Crystal	Space group	System	Theory	Remark	Result
yttrium orthoaluminate (YAlO3)	#155	-2% uniaxial deformation along [0001]	PBE	doubtful	hole effective mass (harmonic mean over directions) 1.732 m0
W2Mo2SSe7	Cm	+1.5% biaxial strain in the (100) plane, other dimensions held	GFN1-xTB (tight binding)	-	hole effective mass (harmonic mean over directions) 0.631 m0; strain energy E_s 4.767 meV/atom; average in-plane stress (tensile positive) 2.604 GPa
Sn4S3Se5	Cm	+2% biaxial strain in the (100) plane, other dimensions held	PBE+D3(BJ)	doubtful	hole effective mass (harmonic mean over directions) 0.811 m0
Ga2BSbAs2	#156	-	PBEsol	-	hole effective mass (harmonic mean over directions) 0.127 m0; G_H 52.17 GPa; Young's modulus (Voigt–Reuss–Hill average) 127.9 GPa; elastic constant C11 154.1 GPa; elastic constant C12 41.50 GPa
TiSi4C5	#160	(0001)-plane biaxial strain: +1%	mBJ	-	hole effective mass (harmonic mean over directions) 0.803 m0
Ca2TiSnO6	I4/m	-	r²SCAN+rVV10	doubtful	hole effective mass (harmonic mean over directions) 2.165 m0
BaSrZrTiO6	#25	-	LDA	doubtful	hole effective mass (harmonic mean over directions) 1.230 m0
RbInSiO4	P63	-	r2SCAN	doubtful	hole effective mass (harmonic mean over directions) 4.410 m0
Sn3SiO8	#148	(0001)-plane biaxial strain: +2.4%	revPBE	doubtful	hole effective mass (harmonic mean over directions) 2.155 m0
NaAuC2N2	#148	(0001)-plane biaxial strain: -0.5%	r2SCAN	doubtful	hole effective mass (harmonic mean over directions) 0.405 m0
Al3PAsSb	#156	-	PBEsol	-	hole effective mass (harmonic mean over directions) 0.245 m0
Ge2ZrTiO6	#99	-	mBJ	-	hole effective mass (harmonic mean over directions) 0.794 m0
Bi2Te2Se	-	two-dimensional crystal, +2% equibiaxial in-plane strain	LDA	-	hole effective mass (harmonic mean over directions) 0.554 m0
ScInGa2O6	#164	-	revTPSS	-	hole effective mass (harmonic mean over directions) 2.288 m0
Na3BaLuSe4	#215	+0.5% uniaxial deformation along [001]	PBEsol	-	hole effective mass (harmonic mean over directions) 1.172 m0; strain energy E_s 0.049 meV/atom; applied uniaxial stress (σ > 0 for tension) 0.132 GPa
MgZnSn2O6	R3	on the lattice of MgZnGe2O6	r2SCAN	-	hole effective mass (harmonic mean over directions) 1.835 m0